| crystal | space group | case | method | remark | cleavage energy [J m⁻²] |
|---|---|---|---|---|---|
| 2H beta-gallium(II) selenide | - | 2D slab, 3 layers | r²SCAN+D3(BJ) | - | 0.26 |
| TiOBr | Pmmn | sheet, 1 layer | DFT (LDA) | doubtful | 0.15 |
| Sb2SSeTe | R3m | sheet, 1 layer | DFT (LDA) | - | 0.42 |
| 3R-tungsten disulphide | R3m, rhombohedral | 2D slab, 3 layers | optB88-vdW | - | 0.43 |
| zirconium(IV) sulfide | P6₃mc, hexagonal | 2D slab, 3 layers | PBE+D3(BJ) | - | 0.40 |
| 2H-molybdenum ditelluride | P6₃/mmc, hexagonal | 2D slab, 3 layers | vdW-DF-cx | - | 0.40 |
| SnHgS₂ | R3m, rhombohedral | 2D slab, 1 layer | DFT (LDA) | - | 0.80 |
| carbon | Fmmm, orthorhombic | 2D slab, 2 layers | r²SCAN+rVV10 | - | 0.39 |